Computed values

Crystal  Symmetry  Theory  Remark  Result
FeNi3  P4/mmm  DFT (PBEsol)  not the ground state  crystallographic density D_x 9.105 g/cm3; avg. NN distance r_NN 2.462 angstrom; a 3.488 angstrom; c-axis lattice parameter 6.954 angstrom; Ni-site bond length averaged over the 12 nearest neighbours 2.464 angstrom
La4Y4SnGe3S2  Amm2  MACE-MPA-0 (machine-learned potential)  -  lowest optical phonon frequency at Γ (imaginary shown as negative) -55.07 1/cm